When Bi2KLiO6 (R32, #155) is calculated with r²SCAN, the electron band mass is 1.01 m₀. When a two-dimensional structure of BiS3Sb is calculated with HSEsol, the ionization potential is 6.30 eV. We ran PBE on the (11-20) surface of YLuO3 (P3m1) (5.5 Å film) and found that its calculated energy gap is 2.15 eV. When a neutral O vacancy (4-fold site) in monoclinic HfO2 (P21/c) (24-atom cell, Hf-rich) is calculated with MACE-MPA-0 (machine-learned potential), the ΔEf is 0.91 eV. We ran PBE+D3(BJ) on a neutral vacancy on the Mo sublattice in ordered W0.5Mo0.5Se2 (P-3m1, #164) (calculated in a cell of 36 atoms) and found that its mean outward NN displacement Δr around the defect is -0.022 Å and its largest displacement magnitude among host-lattice atoms is 0.034 Å. When BC3DyLaRu6 (P-6m2, #187) is calculated with PBE, the average volume per atom is 13.0 Å³/atom. We ran PBE+D3(BJ) on ordered Hf0.5Ti0.5S2 (P2/m, #10) and found that its average volume per atom is 19.9 Å³/atom. We ran r²SCAN+D3(BJ) on Ge2P2Te (P-3m1) and found that its N(E) within ~0.2 eV of EF is 0.410 states/eV per atom. We ran HSE06 on substitutional Mn on the Sc site in a sheet of BiSb2ScSe6 (on 1 of 4 sublattice sites) (remark: doubtful) and found that its EA is 5.69 eV. We ran PBE0@PBE on a neutral vacancy on the Se sublattice in ordered CdSe0.5Te0.5 (R3m, #160) (calculated in a cell of 28 atoms) and found that its calculated max. energy gap near EF is 2.188 eV and its calculated HOMO-LUMO energy gap ΔEHL is 2.188 eV. We ran r²SCAN+D4 on a (11-20)-oriented surface of wurtzite aluminum nitride (d_slab = 7.8 Å) and found that its calculated min. direct gap is 3.329 eV. In experiments on bulk AlN (wurtzite, P63mc), the band gap is 6.02 eV (298 K). We ran rev-vdW-DF2 on Al substituting for Ge in alpha-GeSe (Pnma) (12.5% Al) and found that its cell parameter a is 10.51 Å, its length of lattice vector b is 3.807 Å, its c-axis lattice parameter is 4.666 Å, its average nearest-neighbor distance at the 3-coordinate dopant site is 2.547 Å and its ΔV_atom/V_atom is -1.079 %. We ran SCAN on a neutral Zr vacancy in ZrTiS4 (P-3m1) (24-atom cell, from the pure elements) (remark: doubtful: it includes the strain energy of another functional's geometry) and found that its ΔEf is 9.28 eV. When Sb substituting for Zr in HfTiZr2O8 (C222) (1 in 6) is calculated with PBE, the net magnetic moment of the simulation cell (spin only) is 1 μB and the highest spin magnetic moment among all atomic sites is 0.372 μB. When the (10-10) surface of HfTaC2 (R-3m) (4.6 Å film) is calculated with PBE, the N(E) within ~0.2 eV of EF is 0.585 states/eV per atom. When a neutral vacancy on the In sublattice (next to 3 As and 1 Sb) in Al2As3In3Sb2 (Cm, #8) (30 atoms per supercell, pure elements as reference) is calculated with PBE, the ΔEf is 2.58 eV.